First-principles data

Crystal	Case	Method	Remark	Infrared intensity lost (per cell, as that of one line of the same height) [km/mol]
amorphous Si3N4 surface carrying 4.3 × 10¹⁴ NH2/cm² and 4.3 × 10¹⁴ NH/cm²	loss peak (mostly the N-H stretch of hydrogen-bonded NH bonded to two Si) in the infrared difference spectrum (after less before, reacting groups only, field normal to the surface, 20 cm-1 line width) of the step N-H* + Hf(NMe2)4 → N-Hf(NMe2)3* + HNMe2, lateral cell size 1.2 nm²	r²SCAN+rVV10	not checked against measurements; one small patch, and a learned potential made the glass; the product may have lower forms	29
SiO2(101) (α-cristobalite, 4.9 single silanols/nm²)	loss peak (mostly the antisymmetric deformation of CH3 bonded to Si) in the infrared difference spectrum (after less before, reacting groups only, field normal to the surface, 20 cm-1 line width) of the step O-SiMe3* + Si2Cl6 → O-Si(SiCl3)Cl2* + SiMe3Cl (earlier: SiMe3(NMe2) binds at O-H and loses NMe2 as HNMe2; SiCl3 = trichlorosilyl), lateral cell size 1.6 nm²	r²SCAN+rVV10	not checked against measurements; the product may have lower forms	7.3
amorphous InGaZnO4 with 6.9 OH per nm²	loss peak (mostly the antisymmetric C-H stretch of CH3 bonded to C) in the infrared difference spectrum (after less before, reacting groups only, field normal to the surface, 20 cm-1 line width) of the step O-SiH2(NEt2)* + H2O → O-SiH2(OH)* + HNEt2 (earlier: SiH2(NEt2)2 binds at O-H and loses NEt2 as HNEt2), 1.2 nm² cell	r²SCAN+rVV10	not checked against measurements; one small patch, and a learned potential made the glass; the product may have lower forms	36
clean Mo(110)	loss peak (mostly the antisymmetric C-H stretch of CH3 bonded to N) in the infrared difference spectrum (after less before, reacting groups only, field normal to the surface, 20 cm-1 line width) of the step NMe2* → NMe* + CH3* (earlier: NMe2 is adsorbed alone), lateral cell size 1.1 nm²	r²SCAN+rVV10	not checked against measurements; the product may have lower forms	2.0
clean Ir(111)	loss peak (mostly the C-H stretch of CH3 bonded to N; the highest in wavenumber of 3 such) in the infrared difference spectrum (after less before, reacting groups only, field normal to the surface, 20 cm-1 line width) of the step NMe2* + H* → HNMe2 (earlier: HNMe2 dissociates at a bond to H), lateral cell size 1.0 nm²	r²SCAN+rVV10	not checked against measurements; the product may have lower forms	36
La2O3(0001) (hexagonal, hydroxylated, 10.0 OH/nm²)	loss peak (mostly the O-H stretch of OH bonded to three La) in the infrared difference spectrum (after less before, reacting groups only, field normal to the surface, 20 cm-1 line width) of the step O-H* + SiMe3(NMe2) → O-SiMe3* + HNMe2, lateral cell size 1.2 nm²	r²SCAN+rVV10	not checked against measurements; one of several forms of this termination; the product may have lower forms	7.6
H-terminated 4H-SiC(0001) (one H per surface Si atom)	loss peak (mostly the Si-H stretch of SiH bonded to three C) in the infrared difference spectrum (after less before, reacting groups only, field normal to the surface, 20 cm-1 line width) of the step Si-H* + Hf(NMe2)4 → Si-Hf(NMe2)3* + HNMe2, lateral cell size 1.0 nm²	r²SCAN+rVV10	not checked against measurements; the product may have lower forms	82